When CaPtF5 in C2/c is calculated with r2SCAN shifted to the HSE06 gap, the refractive index at 589 nm (perpendicular to the bc plane) is 1.58, the refractive index at 589 nm (along b) is 1.60 and the refractive index at 589 nm (along c) is 2.43.
We ran r2SCAN+U+rVV10 shifted to the HSE06 gap on MnAu2F8 in P-1 and found that its refractive index at 589 nm (at 42° from b) is 0.62, its refractive index at 589 nm (at 47° from a) is 1.60 and its refractive index at 589 nm (at 43° from c) is 1.82.
When SrYCuTe3 in P2_1/m is calculated with r2SCAN+rVV10 shifted to the HSE06 gap, the refractive index at 589 nm (at 34° from c) is 3.02, the refractive index at 589 nm (along b) is 3.20 and the refractive index at 589 nm (at 48° from a) is 3.25.
We ran r2SCAN shifted to the HSE06 gap on La3NpO6Cl3 in P6_3/m and found that its refractive index at 589 nm (across c) is 2.11 and its refractive index at 589 nm (along c) is 2.18.
We ran r2SCAN+rVV10 shifted to the HSE06 gap on Rb3Nd2TmTe6 in C2/m and found that its refractive index at 589 nm (perpendicular to the ab plane) is 2.58, its refractive index at 589 nm (along b) is 2.89 and its refractive index at 589 nm (along a) is 2.89.
When ScGaO3 in P6_3cm is calculated with r2SCAN shifted to the HSE06 gap, the refractive index at 589 nm (across c) is 2.00 and the refractive index at 589 nm (along c) is 1.98.
We ran r2SCAN shifted to the HSE06 gap+SOC on ordered PbBr1.5Cl0.5 in C2/m and found that its refractive index at 589 nm (at 15° from c) is 2.29, its refractive index at 589 nm (along b) is 2.36 and its refractive index at 589 nm (at 42° from a) is 2.39.
We ran r2SCAN+rVV10 shifted to the HSE06 gap on Na3Nd2YTe6 in C2/m and found that its refractive index at 589 nm (perpendicular to the ab plane) is 2.79, its refractive index at 589 nm (along b) is 3.10 and its refractive index at 589 nm (along a) is 3.10.
We ran r2SCAN shifted to the HSE06 gap on orthorhombic beryllium silicon nitride and found that its refractive index at 589 nm (along a) is 2.04, its refractive index at 589 nm (along b) is 2.03 and its refractive index at 589 nm (along c) is 2.07.
We ran r2SCAN shifted to the HSE06 gap on RbInMo2O8 (rubidium indium molybdate) in P-3m1 and found that its refractive index at 589 nm (across c) is 1.82 and its refractive index at 589 nm (along c) is 1.86.
When alpha-MoCl3 in C2/m is calculated with r2SCAN+U+rVV10 shifted to the HSE06 gap, the refractive index at 589 nm (perpendicular to the ab plane) is 2.06, the refractive index at 589 nm (along a) is 2.15 and the refractive index at 589 nm (along b) is 2.15.
We ran r2SCAN+U+rVV10 shifted to the HSE06 gap on RbTi2Cl6 in C2/m and found that its refractive index at 589 nm (along b) is 1.17, its refractive index at 589 nm (at 25° from c) is 1.76 and its refractive index at 589 nm (at 24° from a) is 1.78.
We ran r2SCAN shifted to the HSE06 gap on AuAsOS in P2_1 and found that its refractive index at 589 nm (along b) is 2.38, its refractive index at 589 nm (at 40° from c) is 2.57 and its refractive index at 589 nm (at 32° from a) is 2.60.
When C16H12O5S in P-1 is calculated with r2SCAN+rVV10 shifted to the HSE06 gap, the refractive index at 589 nm (at 6° from a) is 1.72, the refractive index at 589 nm (at 20° from b) is 1.79 and the refractive index at 589 nm (at 23° from c) is 2.05.
We ran r2SCAN shifted to the HSE06 gap+SOC on ordered Rb0.5Na0.5I in R-3m and found that its refractive index at 589 nm (across c) is 1.82 and its refractive index at 589 nm (along c) is 1.83.
We ran r2SCAN+rVV10 shifted to the HSE06 gap on Tl2PbBeCl6 in R3 and found that its refractive index at 589 nm (across c) is 1.95 and its refractive index at 589 nm (along c) is 1.89.